DFT results

Crystal & Case & Theory & Remark & A$_{iso}$(¹¹⁵In) [MHz] & b(¹¹⁵In) (A∥ = a + 2b) [MHz] \\
\hline
cubic In$_2$O$_3$ & vacant In site (VIn), charge 0, spin 1/2, on the In site with 6 O at a mean 2.19 Å, about C2 symmetry, nucleus: In with 5 O at 2.05 to 2.21 Å, 3.16 Å from the atom with the most spin, mean of 2 alike & r²SCAN on HSE06 geometries & the isotropic part lacks core polarization & -8.71 & 0.32 \\